Calculated properties

crystal; symmetry; case; functional; remark; result
InCu3O6; Cmmm, orthorhombic; zinc dopant on a copper site (4-fold site), 1 in 9; r2SCAN; -; "lattice parameter along the a axis 6.903 angstrom; b-axis length 9.693 angstrom; length of lattice vector c 3.128 angstrom; doped-site bond distance d_avg, averaged over the 4 nearest neighbours 1.876 angstrom; change in average atomic volume 0.577 %"
NiMg2Si; P63/mmc, hexagonal; (11-20) face, 10.2 Å film; LDA; doubtful: it includes the strain energy of another functional's geometry; surface energy γ 1.29 J/m^2
NiPt14V; P4/mmm, tetragonal; neutral missing platinum atom (site 4 of 5), 32-atom cell, from the pure elements; r2SCAN+rVV10; doubtful: it includes the strain energy of another functional's geometry; defect formation energy 1.34 eV
La8P3NS3; R-3m, rhombohedral; tellurium dopant on a phosphorus site, 1 in 6; r2SCAN; -; "lattice parameter along the a axis 8.414 angstrom; length of lattice vector c 20.48 angstrom; doped-site bond distance d_avg, averaged over the 6 nearest neighbours 3.128 angstrom; change in average atomic volume 1.764 %"